Calculated properties

| Compound | Symmetry | System | Functional | Remark | Result |
|---|---|---|---|---|---|
| Ga2Al2GeO8 | C2/m, #12 | under 3 GPa | DFT-PBEsol | - | maximum distance from Ge to its first-shell neighbors 1.941 Å; ΔV/V_0 -1.840 % |
| GaBNP | P-6m2, #187 | under biaxial strain of +1% in the (0001) plane, other dimensions fixed | DFT (LDA) | without LO-TO splitting | top zone-centre optical mode 951 cm^-1 |
| ScAlO3 | I4/mcm, #140 | - | DFT-PBEsol | - | m_e* 1.18 mₑ |
| In2PSb | P3m1 | P3m1 order with 12% unlike pairs | DFT-PBE | - | volume 31 Å³/atom |